## F-substituted hydroxylated MgO(111) (13.1 bridging OH/nm² before substitution, 3.3 OH/nm² replaced), removal of one surface atom as MgF2(g), in-plane supercell area: 0.92 nm2
HSE06//r²SCAN+rVV10 results
remark: not checked against measurements; an upper bound
E_removal (easiest site found, any ligands from the surface): 7.13 eV

## H-terminated Ge(100)-(2×1), one H per dimer atom, after substituting Br for 6.3 H per nm², removal of one surface atom as GeBr2(g), in-plane supercell area: 1.28 nm2
r²SCAN+rVV10 results
remark: not checked against measurements; an upper bound
E_removal (easiest site found, any ligands from the surface): 3.82 eV

## InP(110) slab, initially bare, with Cl surface coverage of 2.7 atoms per square nanometre, removal of one surface atom as PCl3(g), in-plane supercell area: 1.47 nm2
HSE06//r²SCAN+rVV10 results
remark: not checked against measurements; a rebuilt layer, which a real surface needn't reach; an upper bound
E_removal (easiest site found, any ligands from the surface): 3.66 eV

## Si(111) (top Si atoms each bonded to one OH) after replacing 2.6 OH/nm² with F, removal of one surface atom as SiF(g), in-plane supercell area: 1.15 nm2
RPBE//r²SCAN+rVV10 results
remark: not checked against measurements; an upper bound
E_removal (easiest site found, any ligands from the surface): 5.04 eV

## Al(100) surface carrying 9.4 adsorbed bromine atoms per nm², with no termination before adsorption, removal of one surface atom as AlBr(g), in-plane supercell area: 1.27 nm2
rev-vdW-DF2//r²SCAN+rVV10 results
remark: not checked against measurements; a rebuilt layer, which a real surface needn't reach; an upper bound
E_removal (easiest site found, any ligands from the surface): 1.88 eV

## reorganized form of the bare monoclinic ZrO2 (001) facet after HCl adsorption to a coverage of 5.6 nm⁻², removal of one surface atom as H2O(g), in-plane supercell area: 1.07 nm2
HSE06//r²SCAN+rVV10 results
remark: not checked against measurements; a rebuilt layer, which a real surface needn't reach; an upper bound
E_removal (easiest site found, any ligands from the surface): 1.39 eV

## GaN(0001) with 75% of the surface Ga atoms terminated by NH2 and 25% by NH3, after adsorption of 5.7 HF/nm², removal of one surface atom as NH3(g), in-plane supercell area: 1.05 nm2
HSE06//r²SCAN+rVV10 results
remark: not checked against measurements; an upper bound; the polar slab has an unscreened field
E_removal (easiest site found, any ligands from the surface): 0.22 eV

## F/4H-SiC(11-20) at 7.5 F per nm², starting from the bare surface, removal of one surface atom as SiF4(g), in-plane supercell area: 1.07 nm2
HSE06//r²SCAN+rVV10 results
remark: not checked against measurements; an upper bound
E_removal (easiest site found, any ligands from the surface): 3.10 eV

## initially bare (110)-oriented rutile TiO2 after a surface uptake of 7.8 × 10¹⁴ HBr/cm², removal of one surface atom as H2O(g), in-plane supercell area: 1.15 nm2
RPBE//r²SCAN+rVV10 results
remark: not checked against measurements; a rebuilt layer, which a real surface needn't reach; an upper bound; sensitive to the slab's thickness
E_removal (easiest site found, any ligands from the surface): 0.29 eV

## initially bare Si0.5Ge0.5(100), with buckled dimers (p(2×2)), after adsorbing 9.8 H per nm², removal of one surface atom as SiH4(g), 1.23 nm² cell
r²SCAN+rVV10 results
remark: not checked against measurements; a rebuilt layer, which a real surface needn't reach; an upper bound; one random arrangement of the alloy
E_removal (easiest site found, any ligands from the surface): 3.38 eV

## initially clean NiSi(010) (Pnma setting, b the shortest axis) after adsorption of 14.2 S/nm², removal of one surface atom as SiS(g), in-plane supercell area: 1.13 nm2
RPBE//r²SCAN+rVV10 results
remark: not checked against measurements; a rebuilt layer, which a real surface needn't reach; an upper bound; the starting surface has a lower form
E_removal (easiest site found, any ligands from the surface): 2.46 eV

## initially bare GaAs(110), after adsorbing 11.8 F per nm², removal of one surface atom as GaF3(g), 1.35 nm² cell
rev-vdW-DF2//r²SCAN+rVV10 results
remark: not checked against measurements; a rebuilt layer, which a real surface needn't reach; an upper bound
E_removal (easiest site found, any ligands from the surface): 2.19 eV

## initially clean cubic TaN(100) after adsorption of 7.8 F atoms per nm², removal of one surface atom as TaF(g), in-plane supercell area: 0.77 nm2
r²SCAN+rVV10 results
remark: not checked against measurements; an upper bound; r2SCAN+rVV10's magnetism here may be an artefact; the starting surface has a lower form
E_removal (easiest site found, any ligands from the surface): 8.00 eV

## HF-adsorbed fluorinated w-ZnO(10-10) (rearranged, with surface F, 4.5 HF/nm²), removal of one surface atom as H2O(g), in-plane supercell area: 1.34 nm2
rev-vdW-DF2//r²SCAN+rVV10 results
remark: not checked against measurements; a rebuilt layer, which a real surface needn't reach; an upper bound
E_removal (easiest site found, any ligands from the surface): 1.70 eV

## initially bare ZrN(100), after adsorbing 19.1 H per nm², removal of one surface atom as NH3(g), 0.84 nm² cell
RPBE//r²SCAN+rVV10 results
remark: not checked against measurements; a rebuilt layer, which a real surface needn't reach; an upper bound
E_removal (easiest site found, any ligands from the surface): 0.92 eV

## Mo(211) surface carrying 16.5 adsorbed nitrogen atoms per nm², with no termination before adsorption, removal of one surface atom as Mo(g), in-plane supercell area: 0.97 nm2
rev-vdW-DF2//r²SCAN+rVV10 results
remark: not checked against measurements; a rebuilt layer, which a real surface needn't reach; an upper bound; its electronic state is in doubt; r2SCAN+rVV10's magnetism here may be an artefact
E_removal (easiest site found, any ligands from the surface): 7.54 eV

## Au(111) surface carrying 20.6 adsorbed chlorine atoms per nm², with no termination before adsorption, removal of one surface atom as AuCl(g), in-plane supercell area: 0.87 nm2
RPBE//r²SCAN+rVV10 results
remark: not checked against measurements; a lower structure may exist; a rebuilt layer, which a real surface needn't reach; an upper bound
E_removal (easiest site found, any ligands from the surface): 2.23 eV

## Ir(100) surface carrying 13.6 adsorbed bromine atoms per nm², with no termination before adsorption, removal of one surface atom as IrBr(g), in-plane supercell area: 1.18 nm2
RPBE//r²SCAN+rVV10 results
remark: not checked against measurements; a rebuilt layer, which a real surface needn't reach; an upper bound
E_removal (easiest site found, any ligands from the surface): 4.48 eV

## β-Si3N4(10-10) (bare starting surface) after loss of 2.3 N/nm² and uptake of 3 Br per N lost, removal of one surface atom as SiBr4(g), in-plane supercell area: 1.32 nm2
HSE06//r²SCAN+rVV10 results
remark: not checked against measurements; a rebuilt layer, which a real surface needn't reach; an upper bound
E_removal (easiest site found, any ligands from the surface): 5.83 eV

## Pd(111) surface carrying 11.4 adsorbed fluorine atoms per nm², with no termination before adsorption, removal of one surface atom as PdF2(g), in-plane supercell area: 0.79 nm2
r²SCAN+rVV10 results
remark: not checked against measurements; a rebuilt layer, which a real surface needn't reach; an upper bound; its electronic state is in doubt; r2SCAN+rVV10's magnetism here may be an artefact
E_removal (easiest site found, any ligands from the surface): 3.68 eV

## reconstructed clean C54-TiSi2(001) after adsorption of 5.1 Br per nm², removal of one surface atom as TiBr(g), in-plane supercell area: 1.57 nm2
r²SCAN+rVV10 results
remark: not checked against measurements; a rebuilt layer, which a real surface needn't reach; an upper bound
E_removal (easiest site found, any ligands from the surface): 5.98 eV

## initially clean, siloxane-terminated α-quartz SiO2(0001) surface after adsorption of 2.8 HBr molecules per nm², removal of one surface atom as H2O(g), in-plane supercell area: 1.44 nm2
HSE06//r²SCAN+rVV10 results
remark: not checked against measurements; a rebuilt layer, which a real surface needn't reach; an upper bound
E_removal (easiest site found, any ligands from the surface): 1.22 eV

## W(110) surface carrying 4.7 adsorbed sulfur atoms per nm², with no termination before adsorption, removal of one surface atom as W(g), in-plane supercell area: 0.85 nm2
r²SCAN+rVV10 results
remark: not checked against measurements; an upper bound
E_removal (easiest site found, any ligands from the surface): 9.51 eV

## rearranged form of amorphous Ta2O5 with OH, after adsorbing 4.7 HCl per nm², removal of one surface atom as H2O(g), 1.27 nm² cell
r²SCAN+rVV10 results
remark: not checked against measurements; a rebuilt layer, which a real surface needn't reach; an upper bound; one patch of a glass that a learned potential made; the starting surface has a lower form
E_removal (easiest site found, any ligands from the surface): 0.79 eV

## initially clean monoclinic WO3(001) with 1.8 HBr per nm² adsorbed, removal of one surface atom as H2O(g), in-plane supercell area: 1.08 nm2
r²SCAN+rVV10 results
remark: not checked against measurements; an upper bound
E_removal (easiest site found, any ligands from the surface): 1.42 eV

## Ru(10-10) surface carrying 17.4 adsorbed sulfur atoms per nm², with no termination before adsorption, removal of one surface atom as Ru(g), in-plane supercell area: 0.92 nm2
rev-vdW-DF2//r²SCAN+rVV10 results
remark: not checked against measurements; a rebuilt layer, which a real surface needn't reach; an upper bound; r2SCAN+rVV10's magnetism here may be an artefact
E_removal (easiest site found, any ligands from the surface): 7.41 eV

## restructured bare (010) surface of β-Ga2O3 following adsorption of 20.4 hydrogen atoms per square nanometer, removal of one surface atom as H2O(g), in-plane supercell area: 1.37 nm2
RPBE//r²SCAN+rVV10 results
remark: not checked against measurements; a rebuilt layer, which a real surface needn't reach; an upper bound
E_removal (easiest site found, any ligands from the surface): 0.21 eV

## diamond(111), with one H on each top C atom, after replacing 18.3 H per nm² by F, removal of one surface atom as CF2(g), in-plane supercell area: 0.88 nm2
rev-vdW-DF2//r²SCAN+rVV10 results
remark: not checked against measurements; an upper bound
E_removal (easiest site found, any ligands from the surface): 7.43 eV

## rearranged model of F-containing a-HfO2 with HF adsorbed at an areal density of 5.0 nm⁻², removal of one surface atom as H2O(g), in-plane supercell area: 1.20 nm2
rev-vdW-DF2//r²SCAN+rVV10 results
remark: not checked against measurements; a rebuilt layer, which a real surface needn't reach; an upper bound; one patch of a glass that a learned potential made
E_removal (easiest site found, any ligands from the surface): 1.27 eV